First-principles data

CdZn4Te5 (1 0 0) (No. 119), slab thickness = 6.6 Å by PBEsol -> conduction band minimum below the vacuum level 3.68 eV
InB2N3 (No. 167), 2D sheet, 2L by HSE06@PBE -> conduction band minimum below the vacuum level 2.63 eV
CsRbCl2 (10-10) (No. 164), slab thickness = 8.0 Å by PBE -> conduction band minimum below the vacuum level 1.71 eV
TaNbO5 (P21/m), (010) surface, 5.7 Å film by r2SCAN -> conduction band minimum below the vacuum level 3.77 eV
WSTe (No. 164), 2D sheet, 5L by r2SCAN (remark: doubtful) -> conduction band minimum below the vacuum level 4.78 eV
Ga2AlAsSb2 (11-20) (No. 156), slab thickness = 8.5 Å by PBE -> conduction band minimum below the vacuum level 3.77 eV
InSb3Te6 (No. 8), 2D sheet, number of layers: 1 by PBE+D3(BJ) (remark: doubtful) -> conduction band minimum below the vacuum level 4.76 eV
CsAuBr3 perovskite (I4/mmm), (100) surface, 11.9 Å film by PBE -> conduction band minimum below the vacuum level 5.24 eV
cubic double perovskite Ba2YNbO6 (1 1 0), slab thickness = 5.9 Å by HSE06@PBE -> conduction band minimum below the vacuum level 2.47 eV
alpha-MgCl2 (R-3m), sheet, 4 layers by PBE+D3(BJ) -> conduction band minimum below the vacuum level 2.36 eV
FeAsS (P21/c), (010) surface, 5.6 Å film by HSE06 (remark: doubtful) -> conduction band minimum below the vacuum level 4.34 eV
In3Ga2Sb5 (C2), (100) surface, 10.1 Å film by PBEsol -> conduction band minimum below the vacuum level 4.05 eV
BN (No. 187), 2D sheet, 4L by rev-vdW-DF2 (remark: doubtful) -> conduction band minimum below the vacuum level 1.75 eV; vs measured: BN (cubic, F-43m): electron affinity -0.3 eV
GaTe, 2D sheet by PBE+D3 -> conduction band minimum below the vacuum level 3.87 eV
In2TeSe (No. 160), 2D sheet, 2L by PBE+D3(BJ) (remark: doubtful) -> conduction band minimum below the vacuum level 4.30 eV
HfS3 (No. 11), 2D sheet, 2L by optB88-vdW -> conduction band minimum below the vacuum level 4.93 eV
GaP, (110)-cut slab, approximately 10 Å thick, with As on the outermost P sites by PBE -> conduction band minimum below the vacuum level 4.09 eV
cubic diamond (C), (1 1 1) surface, H-capped slab of thickness 12.3 Å by PW91 -> conduction band minimum below the vacuum level 0.84 eV
alpha-SnS (0 1 0), slab thickness = 4.0 Å by PBEsol -> conduction band minimum below the vacuum level 3.98 eV; vs measured: SnS (Pnma): electron affinity 3.65 eV (single crystal, 300 K, XPS and IPES)
alpha-PbO2-type SnO2 (Pbcn), (001) surface, 10.5 Å film by r2SCAN -> conduction band minimum below the vacuum level 6.47 eV; vs measured: SnO2 (P42/mnm): electron affinity 4.9 eV
SnGeSe2 (No. 26), 2D sheet, number of layers: 1 by LDA (remark: doubtful) -> conduction band minimum below the vacuum level 4.08 eV
Al2O3, (100)-cut slab, roughly 12 angstroms thick by HSE06@PBE -> conduction band minimum below the vacuum level 2.09 eV
CsCl-type KI (1 1 0), slab thickness = 15.4 Å by PBE0@PBE -> conduction band minimum below the vacuum level 1.44 eV; vs measured: KI (Fm-3m): electron affinity 1.1 eV
BeZnO2 (1 1 0) (No. 122), slab thickness = 4.5 Å by PBEsol -> conduction band minimum below the vacuum level 3.52 eV